SrSiS3 (Cmce); HSE; computed band gap: 4.17 eV
orthorhombic Ba3PtTe2 (Immm); HSE; computed band gap: 2.36 eV
Rb2TlI3 (P-3m1); HSE; computed band gap: 3.79 eV
orthorhombic Cs2PdTeSe (Imm2); r2SCAN+rVV10; computed band gap: 1.05 eV